Calculated properties

GaAl2P3 (space group Cc) by TASK → calculated excess of the least direct gap over the band gap in TASK 0.35 eV
TiSn4O10 (space group P-42_1m, tetragonal) by TASK → calculated excess of the least direct gap over the band gap in TASK 0.00 eV
titanium oxyfluoride (TiOF2) (space group P4/mmm, tetragonal) by TASK → calculated excess of the least direct gap over the band gap in TASK 0.00 eV
KGaSb4 (space group Pnma, orthorhombic) by TASK → calculated excess of the least direct gap over the band gap in TASK 0.00 eV